DFT results

slab model of the orthorhombic Pca21 ZrO2 (001) surface (free-standing, 4 cation layers), bare surfaces, in-plane lattice vectors optimized, as-cleaved areas, polar c-axis, faces assigned from the as-cleaved polarization
functional: r²SCAN+rVV10
remark: not checked against measurements; the film left that phase as it relaxed, and what it became depends on the search
mean cation q_Bader (cation layer 1 from the +P face): 2.62 e
mean cation q_Bader (cation layer 2 from the +P face): 2.65 e
mean cation q_Bader (cation layer 3 from the +P face): 2.65 e
mean cation q_Bader (cation layer 4 from the +P face): 2.62 e